Simulation summary

compound  symmetry  theory  result
monoclinic Ag$_{3}$Br$_{4}$Cl  Cm, No. 8  DFT-r2SCAN  mean distance from Cl to its 2 nearest neighbours 2.526 Å; mean distance from Br to its 2 nearest neighbours 2.612 Å
triclinic Cd$_{4}$At$_{7}$Cl  P1, No. 1  DFT-PBEsol  mean distance from Cl to its 2 nearest neighbours 2.514 Å
RbCdBiBrCl5  P1  DFT-HSE06  mean distance from Cl to its 2 nearest neighbours 2.691 Å
monoclinic CaH$_{4}$O$_{2}$Cl$_{2}$  C2/m, No. 12  DFT-PBEsol  mean distance from Cl to its 2 nearest neighbours 2.134 Å
Zr4I8Br3Cl  Cm  HSE06+D3  mean distance from Cl to its 2 nearest neighbours 2.523 Å; mean distance from Br to its 2 nearest neighbours 2.669 Å
HgIn2PbICl3  Cm  DFT-r2SCAN  mean distance from Cl to its 2 nearest neighbours 2.920 Å; mean distance from I to its 2 nearest neighbours 3.248 Å